With DFT-r2SCAN, we obtain for Li substituting for Cu in Sr2Cu2Zn (space group C2/m) (1 in 14) a lattice parameter along the a axis of 7.426 angstrom, a unit cell dimension b of 9.580 angstrom, a length of lattice vector c of 4.294 angstrom, an average nearest-neighbor distance at the 3-coordinate dopant site of 2.599 angstrom and a per-atom volume change ΔV/V0 of 1.072 %.
With DFT-r2SCAN, we obtain for Zn substituting for Al (site 2 of 3) in InAlN2 (space group Cm) (1 in 8) an energy of substitution of 4.30 eV.
With DFT-r2SCAN, we obtain for a neutral vacancy on the Ca sublattice (V(Ca)) in CaMnNiP₂ (space group I4̄m2) (25-atom cell, from the pure elements) (remark: doubtful: it relaxed to a cell whose proportions differ from the given one's by over 8%) a defect formation enthalpy ΔHf of 2.90 eV.
Calculations on the BaMnN₃ (100) surface (space group Cmcm) (8.3 Å film) with HSE03 yield a calculated band gap of 0.00 eV.
Calculations on Zr-site Nb (Nb(Zr)) (site 1 of 2) in Zr₃MoRu₂Si₃ (space group Cm) (1 in 9) with DFT-HSE06 yield an electronic DOS in a window of about ±0.4 eV centered on the Fermi energy of 0.262 states/eV per atom.
Calculations on W5Ag3 (space group Immm) with PET-OMat-S (machine-learned potential) yield an average volume per atom of 16.5 Å3/atom.
With WC, we obtain for LiY (space group Cmmm) an electronic DOS in a window of about ±0.4 eV centered on the Fermi energy of 1.237 states/eV per atom.
Calculations on Y-site La (La(Y)) in Y₂MnS₄ (space group I4₁/amd) (1 in 8) with BLYP yield a total magnetic moment per cell of 20 μ_B and a maximum site-projected spin moment of 4.268 μ_B.
With DFT-r2SCAN, we obtain for V substituting for Zn in ZnSiO3 (space group Ibam) (1 in 8) a total magnetic moment per cell of 3 μ_B and a maximum site-projected spin moment of 2.079 μ_B.
With DFT-r2SCAN, we obtain for Rh₄Co (space group R3̄m) (remark: doubtful) an average volume per atom of 13.3 Å3/atom.
With HSE03, we obtain for the ZrIrCu (100) surface (space group Cmcm) (6.3 Å film) an electronic DOS in a window of about ±0.2 eV centered on the Fermi energy of 0.510 states/eV per atom.
Calculations on SrPtAl2 (space group R-3m) with DFT-HSE06 (remark: doubtful: it includes the strain energy of another functional's geometry) yield an E_f of -0.81 eV per atom.